r2SCAN gives YScFe2Ge2C (Cm) a shear modulus of 68.3 GPa, a modulus of elasticity in tension of 171 GPa, a Poisson's ratio of 0.25, a density of 6.08 g cm⁻³, an inverse volume compressibility of 114 GPa and a universal anisotropy index (5G_V/G_R + K_V/K_R − 6) of 0.55. r2SCAN+U shifted to the HSE06 gap gives Ba6Mo3O14 (P3) an index of refraction at 589 nm for light polarized perpendicular to the c-axis of 2.07 and a refractive index for 589 nm light polarised parallel to the c-axis of 2.04. r2SCAN gives La3Pd2Au4 (C2/m) a ⟨V_Bader⟩(La) of 21.6 Å3, a ⟨V_Bader⟩(Pd) of 23.1 Å3 and a ⟨V_Bader⟩(Au) of 25.8 Å3. r2SCAN gives Mg2Ga3CrS8 (R-3m) a bulk modulus of 84 GPa. r2SCAN gives Pd6Cu5Si (Cmmm) a 400–700 nm absorption cross section per volume of a sphere in water in the small-particle limit of 21 μm²/μm³ and a 700–1350 nm absorption cross section per volume of a sphere in water in the small-particle limit of 4.5 μm²/μm³. r2SCAN+U gives TiNb2O6 (C2) a shear modulus of 83.7 GPa, a modulus of elasticity in tension of 221 GPa, a Poisson's ratio of 0.32, a density of 5.39 g cm⁻³, an inverse volume compressibility of 204 GPa and a universal anisotropy index (5G_V/G_R + K_V/K_R − 6) of 0.35. r2SCAN gives Ca4Mg3Au (P4/mmm) a lightness in the CIE L*a*b* color space of 79, a CIELAB a* of 5, a CIELAB b* of -1 and a chroma C* of 5. r2SCAN+U gives MnTeO3 (Pnma) a shear modulus of 44.5 GPa, a modulus of elasticity in tension of 114 GPa, a Poisson's ratio of 0.28, a density of 5.83 g cm⁻³, an inverse volume compressibility of 85.3 GPa and a universal anisotropy index (5G_V/G_R + K_V/K_R − 6) of 0.37. r2SCAN+rVV10 gives C9H9N3O6 (P-1) an electron effective mass for density of states calculations of 6.2 m₀, an effective density of states in the conduction band at room temperature of 3.9e+20 cm^-3, a spacing of the two lowest CBs of 0.29 eV, a valence-band hole effective mass of 10 m₀, a valence band DOS mass of 9.9 m₀ and a 300 K effective density of valence-band states N_V of 7.8e+20 cm^-3. r2SCAN predicts that YCoSi3 (Cmmm) has a shortest Co–Si distance of 2.24 angstrom and a shortest Y–Si distance of 2.95 angstrom. r2SCAN predicts that Sr4MgFe2O6S2 (P-4m2) has an electron effective mass m* of 17.00 m₀. r2SCAN gives the 119Sn Mössbauer spectrum of Pd3PtSn (Pnma) a Sn IS vs. CaSnO3 or SnO2 of 1.48 mm/s, a tin quadrupole splitting Δ of -0.15 mm/s, an electric field gradient (EFG) V_zz at tin nuclei of 1.62 ×10²¹ V/m² and a quadrupole asymmetry parameter for tin of 0.79. HSE06 predicts that Zn5TeSe4 (I-4m2) has a theoretical band gap of 2.07 eV. r2SCAN predicts that AgCr2PaO8 (I-4m2) has a shortest Cr–O distance of 1.65 angstrom, a shortest Pa–O distance of 2.16 angstrom and a shortest Ag–O distance of 2.32 angstrom. r2SCAN+U predicts that SrLaMnO4 (I4mm) has a bulk modulus of 147 GPa. r2SCAN predicts that ZrPdZn (Immm) has a width of the hyperbolic frequency range of 0.00 eV and an interband ε_2 averaged over 800–2500 nm of 34. r2SCAN gives FePt5 (C2/m) a theoretical band gap of 0.00 eV. r2SCAN predicts that EuTl2 (P63/mmc) has a 400–700 nm absorption cross section per volume of a sphere in water in the small-particle limit of 14 μm²/μm³ and a 700–1350 nm absorption cross section per volume of a sphere in water in the small-particle limit of 3.0 μm²/μm³. r2SCAN+rVV10 predicts that InGaTe3 (Cc) has an electron effective mass m* of 0.34 m₀. r2SCAN+U gives MnTi(SO4)3 (R3c) an average on-site plus induced spin moment μ_s per Mn of 5 Bohr magnetons. r2SCAN predicts that La4AgN (Pmmn) has an interband part of Im ε(ω) at a photon energy of 0.5 eV of 67, an interband part of Im ε(ω) at a photon energy of 0.75 eV of 40, an interband part of Im ε(ω) at a photon energy of 1 eV of 27, an interband part of Im ε(ω) at a photon energy of 1.25 eV of 23, an interband part of Im ε(ω) at a photon energy of 1.5 eV of 17 and an interband part of Im ε(ω) at a photon energy of 2 eV of 13. r2SCAN+U+rVV10 predicts that CrVI4 (P-1) has an atomic volume of 33.0 Å3/atom. HSE06 predicts that LaWON2 (P21/c) has a theoretical band gap of 0.00 eV. r2SCAN+rVV10 predicts that TlMnNpSe3 (P21/m) has an energy separation to the next valence band of the same spin of 0.06 eV. r2SCAN gives Mg2Ir5SiB2 (P4/mbm) (remark: metallic, and in good metals electrons carry most of the heat) a K/G of 2.05, a longitudinal speed of sound of 5.53 km s⁻¹, a S-wave velocity V_S of 3.01 km s⁻¹, a Debye velocity of 3.36 km s⁻¹, a Debye temperature of 430 K and a κ_min of 1.2 W/m-K. r2SCAN gives Hf2MnAu (P4/mmm) an unscreened free-electron (Drude) plasma energy of 4.03 eV, a lowest of the three principal unscreened plasma energies of 1.75 eV, a lowest plasmon energy of 14.23 eV, a plasmonic quality factor −ε_1/ε_2 at 633 nm of 0.31, a fraction of incident sunlight absorbed by an opaque specimen of 41 % and a VLT (10 nm film) of 37 %. r2SCAN gives CuMnSe2 (P1) a net magnetic moment μ of 1.00 Bohr magnetons per atom. r2SCAN+rVV10 gives Cs2Y2PaSe6 (C2/m) a shortest Pa–Se distance of 2.87 angstrom, a shortest Y–Se distance of 2.87 angstrom and a shortest Cs–Se distance of 3.59 angstrom. r2SCAN predicts that TaRhAu2 (Pmma) has a 400–700 nm absorption cross section per volume of a sphere in water in the small-particle limit of 11 μm²/μm³ and a 700–1350 nm absorption cross section per volume of a sphere in water in the small-particle limit of 4.4 μm²/μm³. r2SCAN predicts that RhPt6In (C2/m) has a bare plasma frequency ω_pl of 3.89 eV, a root-mean-square Fermi velocity of 2.94 ×10⁵ m/s, a product of resistivity and mean free path of 11.1 ×10⁻¹⁶ Ω m², a smallest principal plasma frequency of 3.48 eV, a highest plasma frequency ω_p in any direction of 4.18 eV and a ρλ product along the best axis of 9.74 ×10⁻¹⁶ Ω m². r2SCAN predicts that Ba5Sr2Ta3O15 (I4) has a shortest Ta–O distance of 1.86 angstrom, a shortest Sr–O distance of 2.43 angstrom and a shortest Ba–O distance of 2.68 angstrom. r2SCAN predicts that Mg5Ni6Al (Immm) has a ⟨V_Bader⟩(Mg) of 5.3 Å3, a ⟨V_Bader⟩(Ni) of 21.1 Å3 and a ⟨V_Bader⟩(Al) of 7.6 Å3.